Task: estimate the at 0 K, r2SCAN result for Ga₂Te₃ [Cc, monoclinic].
Answer: largest clamped electro-optic coefficient 14.62 pm/V, highest clamped EO figure of merit n³r 474.8 pm/V and best-direction ratio of clamped n³r to the dielectric constant along the field 32.25 pm/V

Task: estimate the at 0 K, r2SCAN result for MgMoN₄Sr₂ [I4̄, tetragonal].
Answer: largest clamped electro-optic coefficient 7.94 pm/V, highest clamped EO figure of merit n³r 103.5 pm/V and best-direction ratio of clamped n³r to the dielectric constant along the field 4.77 pm/V

Task: estimate the at 0 K, r2SCAN result for LiBeBN2 [Cm].
Answer: largest clamped electro-optic coefficient 5.40 pm/V, highest clamped EO figure of merit n³r 45.8 pm/V and best-direction ratio of clamped n³r to the dielectric constant along the field 6.84 pm/V

Q: What does at 0 K, r2SCAN give for Ba2CaTaO5(OH) [Cm]?
A: The largest clamped electro-optic coefficient is 8.96 pm/V, the clamped (n³r)_max is 67.5 pm/V and the maximum clamped EO figure of merit n³r/εr (εr in the field direction) is 2.30 pm/V.